Relaxed structures from a DFT study of atomic Si adsorbed on Si-terminated tetragonal WSi2(112) precovered with 4.8 Cl per nm²

They can include metastable forms and reference structures, such as a clean host or a free molecule. Learned potentials proposed many of the starting structures, and made any amorphous part.

A slab (Cl6Si61W24), relaxed in rev-vdW-DF2 with the first 48 atoms held:
91
Lattice="12.8777 0 0 -3.2607 9.6582 0 0 0 25" pbc="T T F"
Si 3.079 3.092 6
Si 9.518 3.092 6
Si -0.154 6.311 6
Si 6.285 6.311 6
Si 3.051 9.531 6
Si 9.49 9.531 6
Si 5.51 2.3 6.67
Si 11.949 2.3 6.67
Si 2.276 5.519 6.67
Si 8.715 5.519 6.67
Si -0.957 8.739 6.67
Si 5.482 8.739 6.67
W 1.479 1.485 7.322
W 7.918 1.485 7.322
W 4.685 4.705 7.322
W 11.124 4.705 7.322
W 1.451 7.924 7.322
W 7.89 7.924 7.322
Si 3.887 0.671 7.973
Si 10.326 0.671 7.973
Si 0.654 3.89 7.973
Si 7.093 3.89 7.973
Si 3.86 7.109 7.973
Si 10.299 7.109 7.973
Si 3.085 3.098 8.643
Si 9.524 3.098 8.643
Si -0.148 6.317 8.643
Si 6.29 6.317 8.643
Si 3.057 9.537 8.643
Si 9.496 9.537 8.643
W 5.493 2.283 9.294
W 11.932 2.283 9.294
W 2.26 5.503 9.294
W 8.699 5.503 9.294
W -0.973 8.722 9.294
W 5.465 8.722 9.294
Si 1.462 1.468 9.946
Si 7.901 1.468 9.946
Si 4.668 4.688 9.946
Si 11.107 4.688 9.946
Si 1.435 7.907 9.946
Si 7.874 7.907 9.946
Si 3.893 0.676 10.616
Si 10.332 0.676 10.616
Si 0.66 3.896 10.616
Si 7.099 3.896 10.616
Si 3.866 7.115 10.616
Si 10.304 7.115 10.616
W 3.084 3.098 11.257
W 9.511 3.085 11.285
W -0.157 6.315 11.265
W 6.292 6.31 11.267
W 3.054 9.532 11.254
W 9.482 9.536 11.272
Si 5.502 2.288 11.887
Si 11.95 2.292 11.886
Si 2.276 5.523 11.881
Si 8.705 5.524 11.889
Si -0.957 8.742 11.881
Si 5.471 8.729 11.888
Si 7.9 1.461 12.508
Si 11.14 4.723 12.719
Si 1.454 1.448 12.786
Si 4.648 4.689 12.759
Si 1.415 7.896 12.772
Si 7.871 7.9 12.779
W 0.674 3.916 13.146
W 3.916 0.689 13.153
W 10.308 0.706 13.195
W 7.13 3.866 13.192
W 3.88 7.136 13.157
W 10.318 7.144 13.154
Si 2.98 3.086 13.859
Si 9.572 3.127 13.856
Si 6.278 6.199 13.874
Si -0.198 6.289 13.886
Si 3.018 9.499 13.905
Si 9.447 9.502 13.895
Si 12.061 2.347 14.514
Si 5.285 2.563 14.521
Si 8.89 5.528 14.523
Si 2.247 5.687 14.508
Si 5.753 8.511 14.522
Si -0.898 8.811 14.507
Si 7.961 1.537 14.914
Cl 11.962 2.315 16.598
Cl 5.116 2.678 16.603
Cl 8.8 5.444 16.604
Cl 2.206 5.596 16.59
Cl 5.871 8.357 16.606
Cl -0.95 8.762 16.593

A slab (Cl6Si61W24), relaxed in rev-vdW-DF2 with the first 48 atoms held:
91
Lattice="12.8777 0 0 -3.2607 9.6582 0 0 0 25" pbc="T T F"
Si 3.079 3.092 6
Si 9.518 3.092 6
Si -0.154 6.311 6
Si 6.285 6.311 6
Si 3.051 9.531 6
Si 9.49 9.531 6
Si 5.51 2.3 6.67
Si 11.949 2.3 6.67
Si 2.276 5.519 6.67
Si 8.715 5.519 6.67
Si -0.957 8.739 6.67
Si 5.482 8.739 6.67
W 1.479 1.485 7.322
W 7.918 1.485 7.322
W 4.685 4.705 7.322
W 11.124 4.705 7.322
W 1.451 7.924 7.322
W 7.89 7.924 7.322
Si 3.887 0.671 7.973
Si 10.326 0.671 7.973
Si 0.654 3.89 7.973
Si 7.093 3.89 7.973
Si 3.86 7.109 7.973
Si 10.299 7.109 7.973
Si 3.085 3.098 8.643
Si 9.524 3.098 8.643
Si -0.148 6.317 8.643
Si 6.29 6.317 8.643
Si 3.057 9.537 8.643
Si 9.496 9.537 8.643
W 5.493 2.283 9.294
W 11.932 2.283 9.294
W 2.26 5.503 9.294
W 8.699 5.503 9.294
W -0.973 8.722 9.294
W 5.465 8.722 9.294
Si 1.462 1.468 9.946
Si 7.901 1.468 9.946
Si 4.668 4.688 9.946
Si 11.107 4.688 9.946
Si 1.435 7.907 9.946
Si 7.874 7.907 9.946
Si 3.893 0.676 10.616
Si 10.332 0.676 10.616
Si 0.66 3.896 10.616
Si 7.099 3.896 10.616
Si 3.866 7.115 10.616
Si 10.304 7.115 10.616
W 3.08 3.102 11.259
W 9.51 3.084 11.289
W -0.143 6.313 11.288
W 6.273 6.315 11.283
W 3.061 9.512 11.268
W 9.477 9.536 11.277
Si 2.303 5.5 11.842
Si 5.501 2.299 11.882
Si 11.941 2.288 11.878
Si 8.705 5.522 11.883
Si -0.955 8.737 11.886
Si 5.458 8.728 11.889
Si 7.897 1.458 12.524
Si 1.447 1.452 12.75
Si 11.128 4.706 12.686
Si 7.884 7.906 12.736
Si 4.643 4.686 12.792
Si 1.414 7.926 12.759
W 3.909 0.701 13.151
W 10.317 0.711 13.19
W 0.663 3.896 13.153
W 7.139 3.865 13.185
W 10.306 7.146 13.156
W 3.901 7.15 13.26
Si 2.979 3.076 13.865
Si 9.57 3.129 13.86
Si 6.335 6.204 13.861
Si -0.312 6.317 13.921
Si 9.437 9.508 13.898
Si 3.018 9.553 13.894
Si 1.959 5.782 14.259
Si 12.034 2.352 14.512
Si 5.281 2.601 14.514
Si 8.913 5.512 14.527
Si 5.914 8.504 14.522
Si -1.03 9.003 14.512
Si 7.979 1.529 14.937
Cl 3.22 6.446 15.86
Cl 11.941 2.306 16.599
Cl 5.117 2.716 16.602
Cl 8.808 5.422 16.608
Cl 5.973 8.366 16.614
Cl -1.073 8.893 16.6

A slab (Cl6Si60W24), relaxed in rev-vdW-DF2 with the first 48 atoms held:
90
Lattice="12.8777 0 0 -3.2607 9.6582 0 0 0 25" pbc="T T F"
Si 3.079 3.092 6
Si 9.518 3.092 6
Si -0.154 6.311 6
Si 6.285 6.311 6
Si 3.051 9.531 6
Si 9.49 9.531 6
Si 5.51 2.3 6.67
Si 11.949 2.3 6.67
Si 2.276 5.519 6.67
Si 8.715 5.519 6.67
Si -0.957 8.739 6.67
Si 5.482 8.739 6.67
W 1.479 1.485 7.322
W 7.918 1.485 7.322
W 4.685 4.705 7.322
W 11.124 4.705 7.322
W 1.451 7.924 7.322
W 7.89 7.924 7.322
Si 3.887 0.671 7.973
Si 10.326 0.671 7.973
Si 0.654 3.89 7.973
Si 7.093 3.89 7.973
Si 3.86 7.109 7.973
Si 10.299 7.109 7.973
Si 3.085 3.098 8.643
Si 9.524 3.098 8.643
Si -0.148 6.317 8.643
Si 6.29 6.317 8.643
Si 3.057 9.537 8.643
Si 9.496 9.537 8.643
W 5.493 2.283 9.294
W 11.932 2.283 9.294
W 2.26 5.503 9.294
W 8.699 5.503 9.294
W -0.973 8.722 9.294
W 5.465 8.722 9.294
Si 1.462 1.468 9.946
Si 7.901 1.468 9.946
Si 4.668 4.688 9.946
Si 11.107 4.688 9.946
Si 1.435 7.907 9.946
Si 7.874 7.907 9.946
Si 3.893 0.676 10.616
Si 10.332 0.676 10.616
Si 0.66 3.896 10.616
Si 7.099 3.896 10.616
Si 3.866 7.115 10.616
Si 10.304 7.115 10.616
W 3.083 3.097 11.256
W 9.522 3.097 11.256
W -0.151 6.317 11.256
W 6.288 6.317 11.256
W 3.055 9.536 11.256
W 9.494 9.536 11.257
Si 5.509 2.302 11.877
Si 11.948 2.302 11.877
Si 2.276 5.521 11.877
Si 8.714 5.522 11.877
Si -0.958 8.741 11.877
Si 5.482 8.74 11.877
Si 1.452 1.461 12.796
Si 7.891 1.46 12.794
Si 4.658 4.68 12.796
Si 11.096 4.68 12.793
Si 1.425 7.899 12.793
Si 7.864 7.9 12.796
W 3.908 0.693 13.146
W 10.346 0.693 13.146
W 0.674 3.913 13.145
W 7.113 3.912 13.146
W 3.88 7.132 13.146
W 10.319 7.132 13.146
Si 3.042 3.057 13.872
Si 9.48 3.057 13.871
Si -0.192 6.276 13.871
Si 6.248 6.277 13.872
Si 3.014 9.495 13.871
Si 9.453 9.496 13.872
Si 5.561 2.349 14.492
Si 11.993 2.356 14.492
Si 2.321 5.576 14.492
Si 8.766 5.57 14.492
Si -0.904 8.787 14.492
Si 5.526 8.796 14.492
Cl 5.537 2.323 16.576
Cl 11.962 2.336 16.576
Cl 8.744 5.54 16.576
Cl 2.29 5.555 16.576
Cl -0.926 8.758 16.576
Cl 5.497 8.774 16.576
